Computed values

low-density non-crystalline InGaZnO$_4$ (mass density 5.24 g/cm³), In atom (bonded to 6 O at 2.11 to 2.40 Å), quenched structure 1, no defects by LAK on r²SCAN geometries (remark: such values missed their lab check, which had only other elements; a learned potential made the glass; the sign means little, as η is near 1) → quadrupole coupling C_Q of ¹¹⁵In -106 MHz
amorphous In-Ga-Zn oxide (In:Ga:Zn = 4:1:1), In atom (bonded to 5 O; 2.98 Å from the defect) at interstitial H (charge +1; as a hydroxyl; nearest metals In at 2.7 Å, Ga at 2.7 Å, In at 2.7 Å, In at 2.8 Å and In at 2.9 Å) by HSE06 on r²SCAN geometries (remark: such values missed their lab check, which had only other elements; a learned potential made the glass) → quadrupole coupling C_Q of ¹¹⁵In -306 MHz
a-In–Ga–Zn–O with cation ratio In:Ga:Zn = 2:1:2, In atom (bonded to 6 O; 3.56 Å from the defect) at interstitial H (charge -1; as H on metal; nearest metals In at 1.8 Å, Zn at 1.8 Å, In at 3.0 Å, Zn at 3.1 Å and Zn at 3.2 Å) by LAK on r²SCAN geometries (remark: such values missed their lab check, which had only other elements; a learned potential made the glass; usually not the lowest form at this charge) → quadrupole coupling C_Q of ¹¹⁵In -87 MHz
non-crystalline In$_2$O$_3$, In atom (bonded to 5 O; to 6 O without the defect; 2.59 Å from the defect) at an O vacancy (charge +2; the missing O was bonded to 4 In; nearest metals In at 2.3 Å, In at 2.5 Å, In at 2.5 Å, In at 2.6 Å and In at 3.1 Å) by LAK on r²SCAN geometries (remark: such values missed their lab check, which had only other elements; a learned potential made the glass) → quadrupole coupling C_Q of ¹¹⁵In 151 MHz
a-In–Ga–Zn–O with cation ratio In:Ga:Zn = 1:3:6, In atom (bonded to 6 O at 2.03 to 2.50 Å), quenched structure 4, no defects by LAK on r²SCAN geometries (remark: such values missed their lab check, which had only other elements; a learned potential made the glass) → quadrupole coupling C_Q of ¹¹⁵In -375 MHz
a-In–Ga–Zn–O with cation ratio In:Ga:Zn = 3:1:2, In atom (bonded to 6 O; 3.72 Å from the defect) at an O vacancy holding one H (charge +1; as H on metal; the missing O was bonded to 3 In; nearest metals In at 2.0 Å, In at 2.3 Å, In at 2.5 Å, Zn at 3.6 Å and In at 3.7 Å) by LAK on r²SCAN geometries (remark: such values missed their lab check, which had only other elements; a learned potential made the glass) → quadrupole coupling C_Q of ¹¹⁵In -231 MHz
amorphous In-Ga-Zn oxide (In:Ga:Zn = 2:1:1), In atom (bonded to 5 O; 3.88 Å from the defect) (the lower in coupling of 2 such) at an O vacancy holding one H (charge +1; as H on metal; the missing O was bonded to 1 In, 1 Ga and 2 Zn; nearest metals In at 1.9 Å, Zn at 2.0 Å, Zn at 2.1 Å, Ga at 2.2 Å and Ga at 3.6 Å) by HSE06 on r²SCAN geometries (remark: such values missed their lab check, which had only other elements; a learned potential made the glass) → quadrupole coupling C_Q of ¹¹⁵In -300 MHz
a-In–Ga–Zn–O with cation ratio In:Ga:Zn = 5:1:3, In atom (bonded to 6 O at 2.11 to 2.40 Å) (the higher in coupling of 2 such), quenched structure 1, no defects by r2SCAN (remark: such values missed their lab check, which had only other elements; a learned potential made the glass) → quadrupole coupling C_Q of ¹¹⁵In 102 MHz, field-gradient asymmetry η 0.83